DFT results

Q: What does rev-vdW-DF2 give for CH3I on the Si-terminated (021) facet of TiSi2 in the C49 structure (axis convention a < c < b)?
A: The shortest I-Ti distance (adsorbate I, surface Ti) is 2.93 Å, the shortest I-Si distance (adsorbate I, surface Si) is 3.03 Å, the length of the C–H bond in the adsorbed state is 1.09 Å and the length of the C–I bond in the adsorbed state is 2.22 Å.